Computed values

r2SCAN meta-GGA run on IrPSe in No. 29 finished: E_nonpolar − E_polar = 693 meV atom⁻¹
r²SCAN+U run on Ca₂ScMoO₆ in No. 14 finished: energy above the ground-state hull = 0.0 meV atom⁻¹, mass density = 4.37 g/cc